DFT results

hydroxylated monoclinic HfO2(-111), with 2.3 terminal OH and 2.3 bridging OH per nm², F atom (bonded to 2 Hf of the surface) of reacted ClF3 (split into ClF2 (on Hf) and F (on Hf)), coverage 0.76 per nm² | PBEsol ΔSCF on r2SCAN+rVV10 geometries (remark: its lab check passed, but had no case like this; other products may be lower) | core-level F 1s binding energy (from the vacuum level of the adsorbate-free surface, calibrated to one measured line): 689.84 eV
beta-Si3N4, Y at the Si position, charge -1, atom: Si with 4 N at 1.65 to 1.74 Å, 3.2 Å from the defect | HSE06 ΔSCF on r2SCAN geometries (remark: such values missed their lab check; the frozen core may make Si's shifts 10 to 20% too large) | core-level Si 2p binding-energy shift (relative to the perfect crystal): -0.91 eV
Si-terminated fluorite CoSi2(111) joined to a like-terminated fluorite CoSi2(111) slab through 8.2 × 10¹⁴ atoms cm⁻² of hydrogen, lower layer first, close-packed directions parallel, aligned electrodes | r2SCAN (remark: this method missed its lab check; an idealized interface) | work of separation (at the weakest cut): 2.38 J/m²
the gas-phase ion-pair formation e⁻ + HfCp(OH)3 → Hf(OH)3⁺ + Cp⁻ + e⁻ | B2GP-PLYP-D3(BJ)//ωB97X-D3(BJ) (remark: not checked against measurements) | thermochemical threshold energy at 0 K: 8.83 eV
the reaction Rh(CH2CHCH2)2(CH2CHCH)* → Rh(CH2CHCH2)2* + CH2CHCH* on Si-terminated MnP-type RhSi(011) (axes b < a < c) | r2SCAN+rVV10//rev-vdW-DF2 (remark: this method puts whole depositions too far uphill) | reaction energy (each species adsorbed separately): -0.81 eV
thermal atomic layer deposition of molybdenum on the Mo(110) surface using CpMo(CO)2(η³-C3H5) followed by O2 and then CH3OH, doses: 10 Pa for 2 s then 100 Pa for 10 s then 100 Pa for 10 s, with 5 s purges | a mean-field microkinetic model on RPBE//rev-vdW-DF2 (worse than guessing on published processes) (remark: this model missed its lab check; the precursor already loosens a ligand as it lands; the model has no sink for the precursor's carbon, so any that stays limits growth; no sign that the precursor is stable; saturation is unsure, as dense layers rebuild the surface) | highest temperature of the ALD window (scanned from 50 to 400 °C): 400 °C
zinc-blende AlP in #216, Ta at the Al position, chemical potentials referenced to the elemental phases | HSE06 (remark: a hybrid suits this metal reservoir poorly; not checked against measurements) | formation energy with Fermi level in mid gap: 2.42 eV | most stable charge with Fermi level in mid gap: 1 e | formation energy with Fermi level at valence band top (charge +2): 0.59 eV | formation energy with Fermi level at valence band top (charge +1): 1.28 eV | formation energy with Fermi level at valence band top (charge 0): 2.60 eV
freestanding (11-20)-oriented α-Ga2O3 (corundum structure, R-3c) film 6 cation layers thick, hkl in the 5.0 × 5.0 × 13.4 Å cell setting, 4 H2O/39 Å² adsorbed on each face | r2SCAN+rVV10 (remark: not checked against measurements; some molecules are loosely bound and turn easily; sensitive to the arrangement of H) | mean bond length of O bound to 4 cations (at the face with the lower vacuum level): 1.99 Å | mean Bader charge of O bound to 4 cations (at the face with the lower vacuum level): -1.32 e | mean bond length of OH bound to 1 cation (at the face with the lower vacuum level): 1.88 Å | mean Bader charge of OH bound to 1 cation (at the face with the lower vacuum level): -0.67 e | mean bond length of OH bound to 2 cations (at the face with the lower vacuum level): 1.94 Å | mean Bader charge of OH bound to 2 cations (at the face with the lower vacuum level): -0.66 e
perovskite KNbO3, (001) film at +2% biaxial strain, space group Amm2, pseudocubic axes a ≤ b | r2SCAN+rVV10 (remark: not checked against measurements; the cell is polar, so this may be a frozen ferroelectric's response) | ionic polarization from formal charges: 31.7 μC/cm²
decomposition of surface-bound SiH2Cl to surface-bound SiHCl and hydrogen adatom on W(110) | rev-vdW-DF2 (remark: this method missed its lab check) | activation barrier from the adsorbed reactant: 0.03 eV
single F-for-O substitution in a low-density model of amorphous InGaZnO4 at 5.53 g/cm³, O site initially coordinated by four In (2.13, 2.16, 2.22, 2.34 Å), Fermi level at the CBM, chemical potentials from ½F2 and ½O2 | r2SCAN (remark: a learned potential made the glass; not checked against measurements; one site in one model) | formation energy (charge +1): -0.86 eV
N_O defect in a-In-Ga-Zn-O with a cation ratio of In:Ga:Zn = 2:2:1, mean of the values at the individual sites | HSE06 (remark: a learned potential made the glass; not checked against measurements, and a related check on crystals missed; the RPA puts such levels lower in energy) | transition level below conduction band (+1/-1): 0.85 eV